First-principles data

Bi12SnO20 in I23; MACE-MPA-0+D3(BJ) (machine-learned potential); energy of formation: -1.48 eV/atom
TiCoAl in P6_3/mmc; HSE (remark: doubtful: it includes the strain energy of another functional's geometry); energy of formation: -0.33 eV/atom
CuInSnTe4 in I-4; r²SCAN; energy of formation: -0.29 eV/atom
Cs2Pb2IBr5 in Cm; PET-OMAD-S (machine-learned potential); energy of formation: -1.37 eV/atom
Pd2Se3S in P-3m1; vdW-DF3-opt1 (remark: doubtful: it includes the strain energy of another functional's geometry); energy of formation: -0.31 eV/atom
AuGaS2 in Cc; PET-MAD-S 1.6+D3(BJ) (machine-learned potential); energy of formation: -0.57 eV/atom
Ba2SrGa in P4/mmm; MS-PBEl (remark: doubtful: it includes the strain energy of another functional's geometry); energy of formation: -0.19 eV/atom
LiGaO2 in I-42d; r2SCAN+D3(BJ)-ATM; energy of formation: -2.23 eV/atom